{"compound": "amorphous ternary oxide containing indium and zinc in a mole ratio of 1 to 1", "system": "O atom (bonded to 2 In and 2 Zn at 1.94 to 2.27 Å), defect-free, melt-quenched sample 5", "method": "r²SCAN", "remark": "such values missed their lab check; a learned potential made the glass; the sign means little, as η is near 1", "C_Q(¹⁷O) [MHz]": -0.86, "EFG tensor asymmetry": 0.93}